{"compound": "trigonal Ac₂GeCl₂", "space_group": "P-3m1", "method": "the Wannier-Mott model (on r2SCAN's masses and permittivity)", "Wannier-Mott exciton radius [Å]": 17.4, "exciton binding energy in the hydrogenic Wannier model [eV]": 0.050}